Computed values

Task: estimate the r²SCAN on HSE06 geometries result for interstitial B in diamond cubic silicon in Fd-3m, no. 227 (charge 0, spin 1/2, about Cs symmetry, nucleus: Si with 4 Si at 2.32 to 2.38 Å, 4.58 Å from the atom with the most spin) (remark: this charge is never the stable one; rough, as it's sensitive to the k-mesh; the isotropic part lacks core polarization).
Answer: isotropic ²⁹Si hyperfine parameter A_iso -5.04 MHz and axial spin-dipolar term b of the ²⁹Si A-tensor (A∥ = a_iso + 2b) -2.66 MHz